* Pnma TiSi(110) on P63/mmc WSe2(0001): r2SCAN+rVV10 (remark: this method failed a lab check: work of separation) work of separation 0.582 J m⁻²
* Ba3P2O8(0001) [R-3m] on LaAlO3(0001) [R-3c]: r2SCAN+rVV10 work of separation 0.920 J m⁻², minimum interfacial distance 2.52 Å, interface dipole (ID) -1.97 eV